DFT results

Calculations on the recoil ejection of O from the surface of bare bixbyite In2O3(111) (50° off-normal (outward) kick at a random open azimuth on the outermost O atom, 3-fold O-In bonded to the surface, 1.78 nm² surface cell at 0 K) with r²SCAN molecular dynamics (remark: not checked against measurements; not converged with the k-mesh; a weaker kick sends it skimming sideways, and might free it in the end; from the kinematics of one elastic head-on hit from behind, so not a sputtering threshold) yield an E_min for He ions to deliver the threshold recoil of 11.9 eV, an E_min for Ne ions to deliver the threshold recoil of 7.75 eV, an E_min for Ar ions to deliver the threshold recoil of 9.36 eV, an E_min for Kr ions to deliver the threshold recoil of 14.2 eV, an E_min for Xe ions to deliver the threshold recoil of 19.7 eV and an electron beam energy at the knock-on threshold of 53.0 keV.

With r²SCAN molecular dynamics, we obtain for the recoil ejection of Cl from the surface of initially bare TiN(111), ending in Ti, then modified (N replaced by 3 Cl: 3.2 per nm²) (T = 0 K, cell area A = 0.93 nm², outward recoil ⊥ surface, outermost Cl bound to 3 substrate Ti atoms) (remark: not checked against measurements; from the kinematics of one elastic head-on hit from behind, so not a sputtering threshold) an E_min for He ions to deliver the threshold recoil of 13.3 eV, an E_min for Ne ions to deliver the threshold recoil of 5.24 eV, an E_min for Ar ions to deliver the threshold recoil of 4.86 eV, an E_min for Kr ions to deliver the threshold recoil of 5.80 eV, an E_min for Xe ions to deliver the threshold recoil of 7.24 eV and an electron beam energy at the knock-on threshold of 73.1 keV.

Calculations on the recoil ejection of O from the surface of bare Cu2O(111) (kick along the outward normal to the O atom, which has 3 O-Cu bonds to the surface and lies 0.01 Å below the highest atom, 1.24 nm² cell at 0 K) with r²SCAN molecular dynamics (remark: not checked against measurements; from the kinematics of one elastic head-on hit from behind, so not a sputtering threshold) yield an E_min for He ions to deliver the threshold recoil of 10.9 eV, an E_min for Ne ions to deliver the threshold recoil of 7.10 eV, an E_min for Ar ions to deliver the threshold recoil of 8.58 eV, an E_min for Kr ions to deliver the threshold recoil of 13.0 eV, an E_min for Xe ions to deliver the threshold recoil of 18.1 eV and an electron beam energy at the knock-on threshold of 48.8 keV.

Calculations on the recoil ejection of O from the surface of initially bare Al(100), then modified (added O: 6.3 per nm²) (kick along the outward normal to the O atom, which has 3 O-Al bonds to the surface and is outermost, 1.27 nm² cell at 0 K) with r²SCAN molecular dynamics (remark: this method missed its lab check on differences between elements' cohesive energies; from the kinematics of one elastic head-on hit from behind, so not a sputtering threshold) yield an E_min for He ions to deliver the threshold recoil of 16.5 eV, an E_min for Ne ions to deliver the threshold recoil of 10.7 eV, an E_min for Ar ions to deliver the threshold recoil of 13.0 eV, an E_min for Kr ions to deliver the threshold recoil of 19.7 eV, an E_min for Xe ions to deliver the threshold recoil of 27.3 eV and an electron beam energy at the knock-on threshold of 72.1 keV.

With r²SCAN molecular dynamics, we obtain for the recoil ejection of Br from the surface of initially clean Cu(110) with 1.4 Br atoms added per nm² (T = 0 K, cell area A = 0.72 nm², outward recoil ⊥ surface, outermost Br bound to 2 substrate Cu atoms) (remark: this method missed its lab check on differences between elements' cohesive energies; the fragment may still share charge with the slab where its flight was stopped; from the kinematics of one elastic head-on hit from behind, so not a sputtering threshold) an E_min for He ions to deliver the threshold recoil of 20.5 eV, an E_min for Ne ions to deliver the threshold recoil of 5.78 eV, an E_min for Ar ions to deliver the threshold recoil of 4.19 eV, an E_min for Kr ions to deliver the threshold recoil of 3.72 eV, an E_min for Xe ions to deliver the threshold recoil of 3.96 eV and an electron beam energy at the knock-on threshold of 121 keV.

Calculations on the recoil ejection of F from the surface of fluorinated α-Al2O3(0001) with 5.1 singly coordinated and 5.1 bridging F per nm² (F recoil perpendicular to and away from the surface, site 2.33 Å below the outermost atom, 3 F–Al surface bonds, cell area 1.37 nm², 0 K) with r²SCAN molecular dynamics (remark: not checked against measurements; from the kinematics of one elastic head-on hit from behind, so not a sputtering threshold) yield an E_min for He ions to deliver the threshold recoil of 25.2 eV, an E_min for Ne ions to deliver the threshold recoil of 14.5 eV, an E_min for Ar ions to deliver the threshold recoil of 16.6 eV, an E_min for Kr ions to deliver the threshold recoil of 24.0 eV, an E_min for Xe ions to deliver the threshold recoil of 32.8 eV and an electron beam energy at the knock-on threshold of 113 keV.

With r²SCAN molecular dynamics, we obtain for the recoil ejection of Cl from the surface of initially bare Ge(100), with buckled dimers (p(2×2)), then modified (added HCl: 6.3 per nm²) (kick along the outward normal to the Cl atom, which has 1 Cl-Ge bond to the surface and is outermost, 1.28 nm² cell at 0 K) (remark: this method missed its lab check on differences between elements' cohesive energies; from the kinematics of one elastic head-on hit from behind, so not a sputtering threshold) an E_min for He ions to deliver the threshold recoil of 13.1 eV, an E_min for Ne ions to deliver the threshold recoil of 5.16 eV, an E_min for Ar ions to deliver the threshold recoil of 4.79 eV, an E_min for Kr ions to deliver the threshold recoil of 5.71 eV, an E_min for Xe ions to deliver the threshold recoil of 7.13 eV and an electron beam energy at the knock-on threshold of 72.1 keV.

With r²SCAN molecular dynamics, we obtain for the recoil ejection of N from the surface of initially bare cubic TaN(100), then modified (added O: 5.2 per nm²) (N recoil perpendicular to and away from the surface, site 0.81 Å below the outermost atom, 3 N–Ta surface bonds, cell area 0.77 nm², 0 K) (remark: not checked against measurements; r2SCAN probably overstates the slab's magnetism; a weaker kick sends it skimming sideways, and might free it in the end; from the kinematics of one elastic head-on hit from behind, so not a sputtering threshold) an E_min for He ions to deliver the threshold recoil of 14.3 eV, an E_min for Ne ions to deliver the threshold recoil of 10.2 eV, an E_min for Ar ions to deliver the threshold recoil of 12.9 eV, an E_min for Kr ions to deliver the threshold recoil of 20.1 eV, an E_min for Xe ions to deliver the threshold recoil of 28.4 eV and an electron beam energy at the knock-on threshold of 59.6 keV.